{"compound": "monoclinic SrSnSb2O8", "space_group": "C2/m", "method": "HSE06+BSE", "binding energy E_bind of the lowest momentum-direct exciton [eV]": 0.792, "energy of the first bright exciton [eV]": 2.628, "refractive index at 589 nm including excitonic effects": 2.008}